an O vacancy with added N near the interface of amorphous Al2O3 on amorphous InGa3Zn2O8, 1.2 Å into the amorphous Al2O3 from interface 1 by HSE06 (remark: one site in one model; a nearby site is lower; a lower state of another sort isn't counted; includes a wider rearrangement of the stack; a lower structure may be missing; not checked against measurements) -> reaction energy of passivation with N$_2$ as the atomic reservoir, E$_F$ at midgap of amorphous InGa$_3$Zn$_2$O$_8$ (negative if exothermic) 2.62 eV, energy of reaction for passivation from NH$_3$ with 3/2 H$_2$ given off, Fermi energy at midgap of amorphous InGa$_3$Zn$_2$O$_8$ (negative = exothermic) 3.74 eV
the reaction RuCl4* + AlH3* → AlH3Cl* + RuCl3* on Al-terminated RuAl(100) by rev-vdW-DF2 -> d(Ru–Cl) at the transition state for the bond being cleaved 3.10 angstrom, length of the forming Cl-Al bond in the transition state 3.23 angstrom, modulus of the imaginary harmonic frequency of the transition structure on a rigid slab 112 cm⁻¹, transition-state net Bader charge of the adsorbate -3.32 e, E$_{ZPE}$(TS) − E$_{ZPE}$(IS) -0.01 eV
aqueous conversion of [Co(NO2)(H2O)4]⁺ (distorted octahedral, quartet, ligand bound by 2 O) to [Co(NO2)(H2O)5]⁺ (octahedral, quartet, ligand bound by 1 N), balanced by liquid water; ligand, in any protonation state: nitrite by LC-ωPBE-D3(BJ)/SMD//B3LYP-D4 with no outer waters (remark: not checked against measurements) -> standard ΔG at 25 °C 8.2 kJ/mol
gas-phase reaction LaI2 → LaI + I by r2SCAN-D4//PBE0-D3(BJ) (remark: not checked against measurements; a ground state's spin is unsure) -> BDE at 298 K 369.1 kJ/mol